DFT results

- FeB-type YNi in Pnma: r²SCAN+rVV10 cohesive energy 4.99 eV per atom
- SbO2 in Pna21: HSE06 formation energy -1.33 eV/atom; vs measured: formation enthalpy -214 kcal/mol for Sb2O4 (orthorhombic, 298 K)
- Bi2Fe4O9 in Pbam, structure optimized with r2SCAN+U: HSE06 theoretical band gap 3.59 eV; vs measured: band gap 2.1 eV (approximate value)
- double perovskite barium magnesium tungstate: revPBE theoretical least direct gap 2.95 eV